Simulation summary

Calculations on ZrCl4 adsorbed on a full inhibitor layer of butanethiol (bound by BuSH → C4H9* + S* + ½ H2; 2.7 per nm²) on clean W(110) (cell footprint 1.48 nm²) with r2SCAN+rVV10 (remark: not checked against measurements) yield an energy change on adsorption of the intact molecule (negative if bound) of -0.93 eV.
Calculations on F_O in amorphous In-Ga-Zn-O (In:Ga:Zn = 2:3:1) (at an O site originally bonded to Ga at 1.86 Å, In at 2.05 Å, Ga at 2.23 Å, Fermi level at the conduction band minimum, against ½F2 and ½O2) with HSE (remark: a learned potential made the glass; not checked against measurements; one site in one model; may include the glass's own relaxation) yield a defect formation energy E^f[X^q] for q = +1 of -0.54 eV and a defect formation energy E^f[X^q] for q = -1 of -0.32 eV.
With rev-vdW-DF2, we obtain for the reaction Ta(C2H5)Cl4* + H* → TaCl4* + C2H6* on Al-terminated Al3Ta(110) (remark: this method puts whole depositions too far uphill; the program warned about an electronic state) a ΔE_rxn (species adsorbed separately) of -1.44 eV.
With ωB97M-V/SMD//B3LYP-D4, we obtain for the third transition state in the aqueous cleavage of the B-O bond of B(OH)2-OSi(OH)3 (a cluster model of borosilicate glass) by H2O2 (keeping its O-O bond) (3 further explicit waters, etchant at 1 mol/L, associative path; at this point: B-O breaks) a Wiberg index of the scissile B–O bond to the leaving group of 0.34, an intrinsic atomic orbital (IAO) charge on the B center of 0.92 e and an IAO-derived partial atomic charge on the O being displaced of -0.82 e.
With HSE, we obtain for F on C's site next to a vacancy of Si in 4H-SiC [P63mc] (4H polytype, charge -2, spin 1/2, on the hexagonal site of Si and the quasi-cubic site of C, about C1 symmetry, nucleus: C with 3 Si at 1.78 to 1.79 Å, 3.35 Å from the atom with the most spin) a smallest-magnitude principal value of the ¹³C hyperfine tensor of 15.3 MHz, a ¹³C hyperfine tensor eigenvalue with the second-largest absolute value of 15.5 MHz, an A(¹³C) principal value (largest in magnitude) of 30.8 MHz and a core polarisation term of the ¹³C isotropic HFCC of -5.33 MHz.
With GGA-PBEsol, we obtain for P substituting for Al at the Σ3 (111)[1-10] symmetric tilt grain boundary in CsCl-type NiAl (one solute atom per 0.57 nm²) (remark: not checked against measurements) a ΔE_seg for the lowest-energy segregation site, bulk NiAl substitutional reference (negative = attractive) of -0.52 eV.
Calculations on the reaction Si-CH3 + H2 → Si-H + CH4 of one molecule with one Si-CH3 bond in OSG network (SiCOH) of composition Si₂₇C₁₈O₄₅H₅₄ with 1.5 silicon atoms per CH3 group (product geometry, one site chosen for a low TS energy (before reaction: bond length 1.83 Å, Si under attack bound to 3 O and 1 C, departing C bound to 3 H and 1 Si at 110°, 111° and 113° from the bond)) with r2SCAN+rVV10 (remark: the glass is a bond-switching model) yield a Bader effective charge of the Si being attacked of 3.12 e and a partial charge (Bader) on the attacking H of the molecule of -0.66 e.
With rev-vdW-DF2//r2SCAN+rVV10, we obtain for the etch reaction 1/2 In2O3(s) + 3 HCl(g) + CH3CN(g) → InCl3(CH3CN)(g) + 1.5 H2O(g) of bulk solid In₂O₃ [Ia-3] (remark: only r2SCAN+rVV10 has a lab check's verdict; the last uptake includes an O atom's return to its site) an energy of the overall reaction per atom removed of -1.17 eV.
Calculations on an In atom (neighbours O at 2.05, 2.06, 2.28, 2.34 and 2.55 Å; H at 1.88 Å; nearest metal In at 3.19 Å; 1.8 Å from the defect) at an O vacancy holding two H (charge +2; as one H on metal and a hydroxyl; the missing O was bonded to 3 In; nearest metals In at 1.8 Å, In at 2.2 Å, In at 2.3 Å, In at 3.7 Å and In at 3.7 Å) in amorphous In-Ga-O with In:Ga = 3:1 with r²SCAN (remark: not checked against measurements; a learned potential made the glass; without the cell's charged background, about 0.2 eV higher per unit of positive charge; with the core hole its sign may differ) yield an In 1s binding energy shift in the initial-state approximation, relative to the In mean in the pristine film of 0.72 eV and an In 1s BE shift (initial state only, same atom, defective minus pristine) of 1.04 eV.
Calculations on a regular Al-O bond near the interface of Al2O3 on As-terminated In0.5Ga0.5As(001) (1.0 Å into the amorphous Al2O3 from interface 1, the upper As-terminated (001) face of In0.5Ga0.5As against Al2O3, total charge 0, reaction: Al-O + HF → Al-F + H-O) with r2SCAN+rVV10 (remark: one path at one site in one model; the bonds that change differ from those named; not checked against measurements) yield an initial-state energy relative to the isolated neutral site and gas-phase HF of -0.44 eV, a TS energy referenced to the separated reactants, neutral site and gas-phase HF of 0.65 eV and an energy of the reaction-path end point relative to the neutral site and HF at infinite separation of -0.19 eV.
With harmonic transition-state theory on optB88-vdW//rev-vdW-DF2, we obtain for the reaction HF* → F* + H* on Al-terminated θ-CuAl2(001) precovered with 10.9 F per nm² (1.46 nm² of surface per periodic cell) (remark: the same calculation in rev-vdW-DF2 missed its lab check on clean surfaces' barriers; the surface itself rearranges; the layer rearranges into a lower form than its reference; the layer has a lower arrangement that the search missed; the barrier may be too high, as the path starts above the reactants' lowest state; counts from the reactant's rearranged layer; the top may be too high, as its layer is in a higher form than the reactant's; the search may have missed a lower arrangement of the layer; may include a further rebuilding of the surface; the saddle is mainly another motion than the bond's breaking) a log10 k_f(200 °C) in s⁻¹ of 4.4, a log10 k_f(300 °C) in s⁻¹ of 6.2 and a log10 k_f(400 °C) in s⁻¹ of 7.5.
Calculations on the reaction [C2H3O2]* + MoO2Cl2 → Cl* + [C2H3O2]MoO2Cl* at a full inhibitor layer of acetic acid (bound by AcOH → C2H3O2* + ½ H2; 7.6 per nm²), less one molecule per cell, on bare Ru(0001) (1.57 nm² cell, gas at 10 Pa) with transition-state theory on optB88-vdW//r2SCAN+rVV10 (remark: not checked against measurements; from a constrained structure, not a true saddle; the adsorbed precursor is ionized, so this holds only at about one per cell; the top may be a constrained point on the way into the layer; with estimated vibrations) yield an Arrhenius activation energy at 400 °C, relative to the adsorbed state of 0.25 eV, a log10 k_fwd (k_fwd in s⁻¹, adsorbed reactant) at 400 °C of 10.3 and a log10 of the forward rate per site in s⁻¹ at 400 °C, ignoring the reverse reaction of 2.7.
With ωB97M-V//ωB97X-D3(BJ), we obtain for the gas-phase dissociation GePhCl3⁻ → GeCl3 + Ph⁻ (remark: not checked against measurements) a dissociation energy at 0 K of 3.95 eV.
Calculations on gaseous TiCl3(O2CH) (name: trichloro(formato)titanium) with binary-encounter-Bethe (BEB) theory on Hartree-Fock orbitals with an ωB97M-V threshold (remark: not checked against measurements; Hartree-Fock's electronic state may differ from DFT's) yield a Maxwell-averaged electron ionisation rate coefficient ⟨σv⟩ at T_e = 2 eV of 1.6e-16 m³/s, a Maxwell-averaged electron ionisation rate coefficient ⟨σv⟩ at T_e = 3 eV of 1.8e-15 m³/s, a Maxwell-averaged electron ionisation rate coefficient ⟨σv⟩ at T_e = 5 eV of 1.5e-14 m³/s and a Maxwell-averaged electron ionisation rate coefficient ⟨σv⟩ at T_e = 10 eV of 9.3e-14 m³/s.
With HSE06-D3(BJ)//r2SCAN+rVV10 with a ωB97M-V cluster correction, we obtain for the reaction SnCl4(g) + H* → SnCl3* + HCl(g) (exchange with a surface group; the two bonds swap partners) at a surface Si atom on hydrogen-passivated silicon (110) surface (cell cross-section 1.25 nm² parallel to the surface) (remark: not checked against measurements) an adsorption energy prior to reaction, negative for binding of -0.44 eV, an energy of the separated products relative to the separated reactants of -0.18 eV, a reaction energy from separated reactants to adsorbed products, before desorption of -0.43 eV and an energy cost of desorbing the gaseous product from the surface of 0.25 eV.
With RPBE, we obtain for SiO₂ [P3₁21, #152] (α-quartz phase, (11-20) biaxial tension with equal in-plane strains, zero out-of-plane normal stress) an in-plane Cauchy stress (σ_1 + σ_2)/2 under 0.8% biaxial strain of 0.80 GPa, an in-plane Cauchy stress (σ_1 + σ_2)/2 under 2% biaxial strain of 2.84 GPa, an in-plane Cauchy stress (σ_1 + σ_2)/2 under 2.5% biaxial strain of 3.87 GPa, an in-plane Cauchy stress (σ_1 + σ_2)/2 under 3% biaxial strain of 4.92 GPa, an in-plane Cauchy stress (σ_1 + σ_2)/2 under 4% biaxial strain of 7.01 GPa and an in-plane Cauchy stress (σ_1 + σ_2)/2 under 6% biaxial strain of 11.1 GPa.
With r2SCAN ΔSCF, we obtain for a Ga atom (neighbours O at 1.82, 1.85 and 1.88 Å; H at 1.62 Å; nearest metal Zn at 2.96 Å; 1.62 Å from the defect) at an O vacancy holding two H (charge +2; as one H on metal and a hydroxyl; the missing O was bonded to 2 In, 1 Ga and 1 Zn; nearest metals Zn at 2.0 Å, Ga at 2.1 Å, In at 2.6 Å, In at 2.7 Å and Ga at 3.3 Å) in underdense amorphous InGaZnO₄ of density 4.75 g/cm³ (remark: not checked against measurements; a learned potential made the glass; without the cell's charged background, about 0.2 eV higher per unit of positive charge) a XPS chemical shift ΔE_b of the Ga 2p level relative to its mean in the defect-free film of 0.19 eV.
With optB88-vdW//rev-vdW-DF2, we obtain for the reaction Ir(EtCp)(cod)* → Ir(cod)* + (EtCp)* on Ir(111) precovered with 3.7 NH per nm² (1.61 nm² cell, cod: 1,5-cyclooctadiene) (remark: the same calculation in rev-vdW-DF2 missed its lab check on clean surfaces' barriers; the search may have missed a lower arrangement of the layer; any barrier to entering the layer is left out; the saddle is mainly another motion than the bond's breaking) a transition-state level on the energy profile, with the gas-phase reactant as zero of 0.04 eV.
Calculations on interstitial nitrogen (Nᵢ) in BN [F-43m, #216] (ground-state configuration in each charge state) with r²SCAN (remark: not checked against measurements) yield an acceptor ionization energy (0/−) of 2.81 eV, a dε(0/-1)/dP, referenced to the VBM of 6 meV/GPa and a pressure coefficient of the depth of the (0/-1) charge transition level below the conduction band edge of -3 meV/GPa.
Calculations on detachment of CH₂CHCH₂ from surface-bound Al(CH₂CHCH₂), with both CH₂CHCH₂ and Al staying adsorbed, on Al/Rh-terminated RhAl(110) with optB88-vdW//rev-vdW-DF2 (remark: the same calculation in rev-vdW-DF2 missed its lab check) yield a barrier height from the adsorbed reactant to the transition state of 0.72 eV.
With LAK with a full core hole on r2SCAN geometries, we obtain for an O atom (neighbours Zn at 1.87 Å (which has 3 O), Zn at 2.00 Å (5 O), Zn at 2.01 Å (4 O), In at 2.26 Å (6 O); 3.16 Å from the defect) at an O vacancy (charge 0; the missing O was bonded to 1 In and 3 Zn; nearest metals Zn at 1.7 Å, Zn at 1.8 Å, In at 2.0 Å, Zn at 2.4 Å and In at 3.3 Å) in amorphous In-Zn-O with In:Zn = 1:3 (remark: such values missed their lab check; a learned potential made the glass) an O K-edge absorption onset shift relative to the same atom without the defect of -0.49 eV and a shift of the intensity-weighted mean energy of the O K-edge absorption vs. the same atom with the defect absent of 0.13 eV.
Calculations on interstitial copper diffusion in m-ZrO₂ (path: the lowest for long-range travel, charge +2) with r²SCAN (remark: a rival form or path lies close; the supercell may bias an open shell's anisotropy; not checked against measurements) yield a lowest principal value of the elastic dipole difference, saddle point minus orientation-averaged ground state (positive = expansive) of -4.7 eV, a middle principal value of the elastic dipole difference between the transition state and the orientational average of the ground state, positive for expansion of 13.8 eV and a largest eigenvalue of ΔP_ij = P_ij(saddle) − ⟨P_ij(ground state)⟩ averaged over orientations (positive for lattice expansion) of 20.9 eV.
Calculations on gaseous CuCl (name: copper monochloride) with ωB97M-V without VV10//ωB97X-D3(BJ) yield a permanent electric dipole moment of 5.22 D.
Calculations on gaseous Hf(iPr)(OMe)3 (name: isopropyltrimethoxohafnium) with binary-encounter-Bethe (BEB) theory on Hartree-Fock orbitals with an ωB97M-V threshold (remark: not checked against measurements; Hartree-Fock's electronic state may differ from DFT's) yield a total EI cross section (10 eV) of 0.393 Å², a total EI cross section (12 eV) of 0.839 Å², a total EI cross section (15 eV) of 2.97 Å², a total EI cross section (20 eV) of 7.99 Å², a total EI cross section (30 eV) of 16.0 Å² and a total EI cross section (50 eV) of 23.1 Å².
Calculations on adsorbed CF₃CHO on Rh(211) with optB88-vdW//rev-vdW-DF2 (remark: the same calculation in rev-vdW-DF2 missed its lab check) yield an adsorption energy E_ads (negative = bound) of -1.62 eV and an E_f (vs. H₂O(g), CH₄(g), HF(g), H₂(g)) of 3.06 eV.
With scalar-relativistic MP2, we obtain for a two-atom system of uncharged Re and Hg in free space (lowest-energy state found, zero impact parameter, as a function of c.m. collision energy) (remark: not checked against measurements; lacks spin-orbit coupling, which matters here) a distance of closest approach at 1 eV of 2.413 Å, a distance of closest approach at 3 eV of 2.163 Å and a distance of closest approach at 100 eV of 1.275 Å.
With PBEsol + Boltzmann transport with a constant mean free path, we obtain for CaZn₂ [P6₃/mmc, #194] (after r2SCAN structural relaxation) (remark: the same calculation in r2SCAN missed its lab check) an apparent Hall density at T = 295 K based on the magnitude of the average R_H of 2.72 ×10²² cm⁻³ and a Hall mobility per nm of mean free path at 295 K of 1.59 cm² V⁻¹ s⁻¹.
With r2SCAN with semicore states, we obtain for a Zn atom (bonded to 5 O at 2.00 to 2.33 Å) in amorphous In-Ga-Zn-O (In:Ga:Zn = 2:1:2) (melt-quench model no. 4, without defects) (remark: such values missed their lab check; a learned potential made the glass) a C_Q (e²qQ/h) of ⁶⁷Zn of -19.9 MHz.
With r2SCAN+rVV10, we obtain for rutile TiO₂ with 1 Ti replaced by Al and 1 O by F in a supercell of 8 formula units (most stable structure found, monoclinic Cm, (110) film epitaxially constrained to RuO₂) (remark: not checked against measurements) a ⟨Al–X⟩ bond length of 1.916 Å, a shortest bond distance involving aluminum of 1.880 Å, an effective coordination number of Al of 5.9, a maximum displacement of aluminum atoms from their ideal sites of 0.02 Å, a ⟨Ti–X⟩ bond length of 1.942 Å and a shortest bond distance involving titanium of 1.799 Å.
Calculations on t-HfO₂:Sc (P42/nmc) with 6.25% Sc on the cation sublattice and 1.56% charge-compensating V_O on the O sublattice (in-plane lattice fixed to the polar phase's (111) plane at -3% biaxial strain, most stable orientation of this phase, one Hf₃₀Sc₂O₆₃ special quasirandom structure) with DFT-LDA (remark: not checked against measurements; the tetragonal cell is distorted, and is tetragonal only on average) yield a computed energy gap (counting any defect levels) of 3.87 eV.
Calculations on gaseous SnMe(NMe2) (name: (dimethylamido)(methyl)tin) with PBE0-D3(BJ)//ωB97X-D3(BJ) (remark: not checked against measurements) yield an IE_v of 7.90 eV, a first adiabatic ionization energy of 7.36 eV, an EA (vertical) of 0.27 eV, an EA_adiab of 0.48 eV and a vertical detachment energy (VDE) of the anion of 0.71 eV.
With rev-vdW-DF2, we obtain for the reaction CH3O* → HCHO* + H* on Si-terminated C49-TiSi2(021) (axes a < c < b) (remark: not checked against measurements; the surface itself rearranges) a ΔE_rxn (species adsorbed separately) of 0.40 eV.